When an O atom (bonded to 1 In and 2 Ga; 2.88 Å from the defect) at an O vacancy (charge +2; the missing O was bonded to 3 Ga; nearest metals Ga at 2.1 Å, Ga at 2.3 Å, Ga at 2.7 Å, Ga at 2.7 Å and Ga at 3.8 Å) in amorphous indium gallium oxide with an atomic In:Ga ratio of 1:5 is calculated with r2SCAN (remark: not checked against measurements; a learned potential made the glass; without the cell's charged background, about 0.2 eV higher per unit of positive charge; with the core hole its sign may differ), the initial-state contribution to the O 1s binding energy shift from the average over O atoms in the defect-free film is 0.05 eV and the O 1s binding energy shift in the initial-state approximation, relative to the same atom without the defect is 0.29 eV.
We ran r2SCAN on an O atom (bonded to 2 In and 1 Zn; 3.52 Å from the defect) at an O vacancy holding one H (charge +1; as H on metal; the missing O was bonded to 3 In; nearest metals In at 1.9 Å, In at 2.3 Å, In at 2.6 Å, Zn at 3.3 Å and Zn at 3.3 Å) in amorphous indium zinc oxide with an atomic In:Zn ratio of 1:1 (remark: not checked against measurements; a learned potential made the glass; includes a lasting rearrangement of the glass; without the cell's charged background, about 0.2 eV higher per unit of positive charge; with the core hole its sign may differ) and found that its initial-state contribution to the O 1s binding energy shift from the average over O atoms in the defect-free film is -0.38 eV and its O 1s binding energy shift in the initial-state approximation, relative to the same atom without the defect is -0.18 eV.
When an O atom (of a hydroxyl; neighbours Ga at 1.89 Å (which has 5 O), In at 2.10 Å (6 O), Zn at 2.27 Å (5 O); H at 0.990 Å; 0.99 Å from the defect) at interstitial H (charge +1; as a hydroxyl; nearest metals Ga at 2.4 Å, Ga at 2.5 Å, Ga at 2.6 Å, In at 2.8 Å and Zn at 2.8 Å) in amorphous phase of In-Ga-Zn-O with 2:3:1 cation stoichiometry is calculated with r2SCAN (remark: not checked against measurements; a learned potential made the glass; without the cell's charged background, about 0.2 eV higher per unit of positive charge; with the core hole its sign may differ), the initial-state contribution to the O 1s binding energy shift from the average over O atoms in the defect-free film is 0.70 eV and the O 1s binding energy shift in the initial-state approximation, relative to the same atom without the defect is 0.73 eV.
We ran r2SCAN on an O atom (bonded to 2 Ga and 1 Zn; 3.23 Å from the defect) at interstitial H (charge +1; as a hydroxyl; nearest metals Ga at 2.4 Å, Zn at 2.6 Å, Zn at 2.7 Å, In at 2.7 Å and Ga at 3.0 Å) in amorphous In-Ga-Zn oxide (In:Ga:Zn = 2:1:3) (remark: not checked against measurements; a learned potential made the glass; without the cell's charged background, about 0.2 eV higher per unit of positive charge; with the core hole its sign may differ) and found that its initial-state contribution to the O 1s binding energy shift from the average over O atoms in the defect-free film is -0.40 eV and its O 1s binding energy shift in the initial-state approximation, relative to the same atom without the defect is -0.14 eV.
We ran r2SCAN on an O atom (bonded to 2 In and 1 Zn; 3.67 Å from the defect) at interstitial H (charge +1; as a hydroxyl; nearest metals Ga at 2.5 Å, In at 2.6 Å, In at 2.6 Å, In at 2.9 Å and In at 3.1 Å) in amorphous phase of In-Ga-Zn-O with 5:1:3 cation stoichiometry (remark: not checked against measurements; a learned potential made the glass; without the cell's charged background, about 0.2 eV higher per unit of positive charge; with the core hole its sign may differ) and found that its initial-state contribution to the O 1s binding energy shift from the average over O atoms in the defect-free film is -0.71 eV and its O 1s binding energy shift in the initial-state approximation, relative to the same atom without the defect is 0.36 eV.
We ran r2SCAN on an O atom (bonded to 2 Ga; to 3 Ga without the defect; 1.68 Å from the defect) at an O vacancy (charge +2; the missing O was bonded to 3 Ga; nearest metals Ga at 1.6 Å, Ga at 2.0 Å, Ga at 2.1 Å, Ga at 3.6 Å and Ga at 3.6 Å) in Ga2O3 in the amorphous phase (remark: not checked against measurements; a learned potential made the glass; includes a lasting rearrangement of the glass; without the cell's charged background, about 0.2 eV higher per unit of positive charge; with the core hole its sign may differ) and found that its initial-state contribution to the O 1s binding energy shift from the average over O atoms in the defect-free film is -0.40 eV and its O 1s binding energy shift in the initial-state approximation, relative to the same atom without the defect is -0.41 eV.
We ran r2SCAN on an O atom (neighbours In at 2.09 Å (which has 4 O), In at 2.11 Å (6 O), In at 2.29 Å (5 O), In at 2.49 Å (7 O); 2.86 Å from the defect) at an O vacancy holding two H (charge 0; as two H on metals; the missing O was bonded to 2 In and 2 Ga; nearest metals In at 1.9 Å, Ga at 2.1 Å, In at 2.1 Å, Ga at 2.9 Å and Ga at 3.4 Å) in amorphous indium gallium oxide with an atomic In:Ga ratio of 2:1 (remark: not checked against measurements; a learned potential made the glass; includes a lasting rearrangement of the glass; with the core hole its sign may differ) and found that its initial-state contribution to the O 1s binding energy shift from the average over O atoms in the defect-free film is -0.62 eV and its O 1s binding energy shift in the initial-state approximation, relative to the same atom without the defect is -0.39 eV.
When an O atom (bonded to 2 In and 1 Zn; 3.15 Å from the defect) at an O vacancy holding one H (charge -1; as H on metal; the missing O was bonded to 2 In and 2 Zn; nearest metals Zn at 1.7 Å, In at 1.9 Å, Zn at 2.2 Å, In at 2.4 Å and Zn at 3.3 Å) in amorphous phase of In-Ga-Zn-O with 3:1:1 cation stoichiometry is calculated with r2SCAN (remark: not checked against measurements; a learned potential made the glass; it may ionize in a larger cell; metals trap two of the electrons, and in HSE06 such forms are almost never as stable as charge +1; without the cell's charged background, about 0.2 eV higher per unit of positive charge; with the core hole its sign may differ), the initial-state contribution to the O 1s binding energy shift from the average over O atoms in the defect-free film is -0.08 eV and the O 1s binding energy shift in the initial-state approximation, relative to the same atom without the defect is -0.10 eV.